{"compound": "F6 Mn1 Pt1", "space_group": "R-3", "method": "r²SCAN+U fit to orders, Monte Carlo", "T_N (fit to magnetic configurations) [K]": 17}
{"compound": "Co1 F9 K2 Ni2", "space_group": "P4/nmm", "method": "r²SCAN+U fit to orders, Monte Carlo", "T_N (fit to magnetic configurations) [K]": 291}
{"compound": "H2 Mn1 Na2 O1", "space_group": "Cc", "system": "transition: Néel", "method": "r²SCAN fit to orders, Monte Carlo", "T_N (fit to magnetic configurations) [K]": 411}
{"compound": "Li2 Mn1 Se2", "space_group": "Fdd2", "system": "transition: Néel", "method": "r²SCAN+rVV10 fit to orders, Monte Carlo", "T_N (fit to magnetic configurations) [K]": 227}
{"compound": "Co2 F7 Fr1", "space_group": "P4/mmm", "method": "r²SCAN+U fit to orders, Monte Carlo", "T_N (fit to magnetic configurations) [K]": 371}
{"compound": "F5 Li5 Ni2 O2", "space_group": "I4/mmm", "method": "r²SCAN+U fit to orders, Monte Carlo", "T_N (fit to magnetic configurations) [K]": 142}
{"compound": "Mn4AsCl5", "space_group": "C2/m", "system": "transition: Néel", "method": "r²SCAN+U+rVV10 fit to orders, Monte Carlo", "T_N (fit to magnetic configurations) [K]": 89}
{"compound": "perovskite potassium vanadium trifluoride", "space_group": "Pm-3m", "observed": "Néel temperature 120 K (perovskite)", "method": "r²SCAN+U+rVV10 fit to orders, Monte Carlo", "T_N (fit to magnetic configurations) [K]": 109}